First-principles data

- Ca6PbO8 (Fm-3m, No. 225): r2SCAN meta-GGA r2SCAN-BTE phonon thermal conductivity at 300 K, maximised over all directions 7.67 W m-1 K-1
- HfGe2O6 (C2/c, No. 15): HSE06 hybrid DFT calculated band gap 5.92 eV